Simulation summary

ordered Si0.5Ge0.5 [P-6m2], -1.5% (10-10) biaxial strain, out-of-plane dimension fixed by DFT (LDA) => strain energy 6.586 meV per atom, direction-averaged in-plane stress σip (positive for tension) -3.537 GPa
Ti2MoCN2 [P3m1] by PET-OMAD-S (machine-learned potential) => mean atomic volume 9.6 Å^3/atom
ordered MgS0.5Te0.5 [P3m1], +2% (11-20) biaxial strain, out-of-plane dimension fixed by MACE-MPA-0+D3(BJ) (machine-learned potential) => lowest optical phonon frequency at Γ (imaginary shown as negative) 65.33 cm^-1
MgZnSe2 [P3m1] by PBEsol+U => bulk modulus B0 54 GPa
Li4TaRh3O8 [R-3m] by DFT (PBEsol) => total magnetic moment per atom 0.12 μB per atom
InAg7O4 [R-3m] by MACE-MPA-0 (machine-learned potential) (remark: doubtful: it relaxed to a cell whose proportions differ from the given one's by over 8%) => C44 1.40 GPa, VRH Poisson's ratio 0.487, isotropic aggregate VP 2.396 km/s, shear sound speed (polycrystalline) 0.383 km/s, θD^el 48.83 K
SrMn2As2 [P-3m1], spins ferromagnetic by DFT (r2SCAN) => calculated electronic band gap 0.00 eV
AlB2-type magnesium diboride [P6/mmm], +1.5% strain applied along the [1-100] axis by DFT (PBE) => electronic density of states at the Fermi level N(EF) 0.235 states/eV per atom, mean magnitude of the group velocity on the Fermi surface 8.426 10⁵ m/s, strain energy 2.569 meV per atom, σ_uniaxial (tensile > 0) 5.915 GPa
OsPSb [Pmn21] by PET-MAD-S 1.6 (machine-learned potential) => Hill shear modulus 117.4 GPa, polycrystalline Young's modulus (Hill) 278.7 GPa, VRH Poisson's ratio 0.187, isotropic aggregate VP 5.415 km/s, shear sound speed (polycrystalline) 3.360 km/s, θD^el 418.8 K
NbMoS3Se [P3m1], under biaxial strain of +2.4% in the (0001) plane by PBE+D3(BJ) => strain perpendicular to the (0001) plane -0.728 %
Sn3C9Si4 [P3m1] by DFT (PBEsol) => density 5.144 g/cc, ⟨dNN⟩ 1.851 Å, unit cell dimension a 2.800 Å, cell length c 27.42 Å, C-site bond length averaged over the 4 nearest neighbours 1.858 Å
312 MAX phase Ti3C2Ge by DFT (r2SCAN) (remark: doubtful: the average over energy may be far from the value at the Fermi level itself, and can even change the other way) => density of states N(E) averaged over approximately EF ± 0.4 eV 0.299 states/eV per atom
GeSiC2 [P-6m2] by PBE+D3(BJ) (remark: without LO-TO splitting) => highest-frequency Γ mode without LO–TO splitting 920 cm^-1
L12 Pt3Ag, under biaxial strain of +0.5% in the (110) plane by DFT (LDA) => density of states N(E) averaged over approximately EF ± 0.2 eV 0.857 states/eV per atom, strain energy 0.837 meV per atom, direction-averaged in-plane stress σip (positive for tension) 1.875 GPa
Pb2NbSnO6 [P4/mmm] by SevenNet-0 (machine-learned potential) => mean atomic volume 14.1 Å^3/atom
CrSeO6 [P4mm] by PET-OMat-S (machine-learned potential) => lowest optical phonon frequency at Γ (imaginary shown as negative) -162.9 cm^-1
CdZnSn2O6 [R3], -0.75% biaxial strain in the (10-10) plane by DFT (LDA) => electron band mass 0.19 m0
Cd2ZnTe3 [Cm], +1% strain applied along the [001] axis by PW91 => calculated lowest direct bandgap 0.524 eV
ZnAl6SnN8 [Pm], -4.5% strain applied along the [010] axis by DFT (PBE) => maximum first-shell bond length around aluminum 1.951 Å, avg. transverse strain εT 1.025 %
Te4Se5 [P1], P1 ordering, 22% unlike pairs by PBE+D3 (remark: doubtful: it includes the strain energy of another functional's geometry) => total energy with respect to the P1 configuration with 89% unlike-atom pairs 33.93 meV per atom
Ti4NbN5 [C2/m] by DFT (PBE) => calculated electronic band gap 0.00 eV
Hf2MoN3 [P-3m1] by PET-OMAD-S (machine-learned potential) => C44 185.8 GPa, VRH Poisson's ratio 0.350, isotropic aggregate VP 5.591 km/s, shear sound speed (polycrystalline) 2.685 km/s, θD^el 405.3 K
MoSSe, ultrathin sheet by DFT (LDA) => lowest optical phonon frequency at Γ (imaginary shown as negative) 209.4 cm^-1
RuTiSi4 [R-3m] by PET-OMat-S (machine-learned potential) => C44 110.8 GPa